Calculated properties

| Compound | Space group | Case | Method | Electron affinity χ [eV] |
|---|---|---|---|---|
| GaAlO3 | R-3 | (11-20) facet, 9.8 Å film | HSE06@PBE | 4.3 |